DFT results

[WC] Br₅Cs₂Ir in P4/mmm, tetragonal (remark: doubtful): largest on-site spin moment = 0.000 μB
[DFT (PBEsol)] InTaO4 in Cmc21: formation energy = -2.31 eV atom⁻¹
[r2SCAN meta-GGA] Cd₂Pb₃S₃Te₂ in R3m, rhombohedral: hole effective mass (harmonic mean over directions) = 0.510 mₑ
[HSE06+BSE] γ-silicon nitride in Fd-3m, cubic: index of refraction at 589 nm (excitons included) = 2.263; vs experimental value: Si3N4 (phase not stated): refractive index 2.04 (at 500 nm, 298 K)
[PET-OMat-S (machine-learned potential)] Al₄CuIr₅ in P4/mmm, tetragonal: formation energy = -0.74 eV atom⁻¹
[r2SCAN meta-GGA] Fe₅MnPt₆ in Cmmm, orthorhombic, at the lattice parameters of MnFe₅Ni₆: net magnetization = 1.63 Bohr magnetons per atom
[r2SCAN meta-GGA] zinc silicon nitride (ZnSiN₂) in R-3m, rhombohedral: near-Fermi-level density of states (DOS, window half-width ≈ 0.2 eV) = 0.167 states/eV per atom, mean Fermi speed = 2.363 10⁵ m/s
[MACE-MPA-0+D3(BJ) (machine-learned potential)] CsNaS₂Zn in C2/c, monoclinic: formation energy = -1.12 eV atom⁻¹
[rev-vdW-DF2] Zr2Pt2Se5Te3 in Pm: volume = 24.6 Å3/atom
[SevenNet-0 (machine-learned potential)] HfTi₄W₅ in P4/mmm, tetragonal (remark: without LO-TO splitting): highest optical phonon frequency at Γ = 280 cm⁻¹
[DFT (PBEsol)] C₃Nb₄P in R-3m, rhombohedral: single-crystal elastic constant C33 = 416.4 GPa, single-crystal elastic constant C44 = 128.0 GPa, VRH Poisson's ratio = 0.279, aggregate compressional wave velocity VP = 7.785 km s⁻¹, S-wave velocity of the polycrystalline material = 4.307 km s⁻¹, Debye temperature (elastic) = 620.3 K
[mBJ] MgCN2 in R-3m, -1.5% biaxial strain in the (11-20) plane, other dimensions held (remark: doubtful): CBM effective mass = 1.00 mₑ